Simulation summary

We ran PET-OMat-S (machine-learned potential) on cubic InPtTa in F-43m, No. 216 and found that its v_L (polycrystal) is 4.170 km/s, its shear sound speed (polycrystalline) is 2.052 km/s and its Debye temperature from elastic wave velocities is 250.7 K.
We ran mBEEF on SrPb2Te2Se in C2 (remark: doubtful: it includes the strain energy of another functional's geometry) and found that its formation energy from the elements is -0.97 eV atom⁻¹.